Computed values

compound & case & functional & remark & dopant or impurity segregation energy, bulk Cu substitutional site as zero (negative if trapped) [eV] \\
\hline
Cl dopant at the fcc-Cu Σ7(111) twist GB & Cu-site substitution at the site of greatest compression, GB area per solute 1.16 nm² & DFT-r2SCAN & this method missed its lab check & 0.00 \\